{"formula": "Sn2BiSbS5", "sg": "Cm", "xc": "DFT (r2SCAN)", "ΔEf [eV per atom]": -0.34}
{"formula": "ScTl₅S₄", "sg": "#12", "case": "2D form, layer number N = 1", "xc": "hybrid DFT (HSE06)", "remark": "doubtful: it includes the strain energy of another functional's geometry", "ΔEf [eV per atom]": -0.80}